* atomic hydrogen adsorbed on the Si-terminated (112) surface of tetragonal MoSi2 with 7.3 preadsorbed silicon atoms per nm², 1.24 nm² cell: r²SCAN+rVV10//rev-vdW-DF2 (remark: the same calculation in rev-vdW-DF2 missed its lab check on clean surfaces; the surface itself rearranges; the layer rearranges into a lower form than its reference; the search may have missed a lower arrangement of the layer) formation energy referenced to gas-phase H2 -0.60 eV, coverage-induced change in adsorption energy from the clean surface (positive if weaker) 0.02 eV
* heavily Al-doped 4H-SiC (P6_3mc) with 2.78% substitution on the Si sublattice (1.3×10²¹ cm⁻³), periodic array of neutral dopants, site beside 4 C (hexagonal), at the undoped r2SCAN lattice, site symmetry 3m: r2SCAN meta-GGA (remark: the same calculation in HSE06 missed its lab check; another form is close in energy, and other methods may prefer it) spin-orbit correction to the optical mass of the rigid-band host at equal hole concentration 0.0 %
* gaseous InH(OiPr), name: hydrido(isopropoxo)indium: binary-encounter-Bethe (BEB) theory on Hartree-Fock orbitals with an ωB97M-V threshold (remark: not checked against measurements) total electron ionization (EI) cross-section maximum 13.9 Å², E(σ_max) for electron-impact ionization 78 eV
* Hf(OEt)4 adsorbed on amorphous SiO2 with 4.1 Si-CH3 per nm², coverage 0.34 per nm², intact: r²SCAN+rVV10 (remark: one small patch, and a learned potential made the glass) energy cost of deforming the surface to its adsorbed geometry 0.06 eV, ΔE_def of the adsorbate 0.25 eV, interaction energy between the deformed adsorbate and the deformed surface -1.26 eV, non-local van der Waals contribution to the adsorption energy -0.69 eV